- monoclinic HfO2 in P2_1/c, Nb_Hf-In_Hf complex, charge +1, spin 1/2, about C1 symmetry, nucleus: Hf with 7 O at 2.04 to 2.20 Å, 2.14 Å from the atom with the most spin: PBEsol on HSE06 geometries Voronoi spin population of the atom -0.011 electrons
- diamond cubic Si in Fd-3m, Ga on Si's site next to S on Si's site, charge 0, spin 1/2, about C3v symmetry, nucleus: Si with 4 Si at 2.36 Å, 5.88 Å from the atom with the most spin, mean of 3 alike: DFT-HSE06 (remark: probably depends on the cell's size) Voronoi spin population of the atom 0.004 electrons, integrated s spin density inside the atomic PAW sphere 0.002 electrons, p-projected spin magnetization within the atom's PAW sphere 0.001 electrons
- GaN, Mn_Ga-Li_Ga complex, charge +1, spin 1/2, about Cs symmetry, nucleus: Mn with 4 N at 1.72 to 1.83 Å, part of the defect and with the most spin: r2SCAN on HSE06 geometries (remark: the ground state is unsure; may not be the lowest state of this charge; may be spin-contaminated) Voronoi spin population of the atom 1.938 electrons
- baddeleyite (ZrO2), Si_Zr-Ge_Zr complex, charge +1, spin 1/2, about C1 symmetry, nucleus: Zr with 7 O at 2.04 to 2.27 Å, 2.25 Å from the atom with the most spin: r2SCAN on HSE06 geometries Voronoi spin population of the atom -0.004 electrons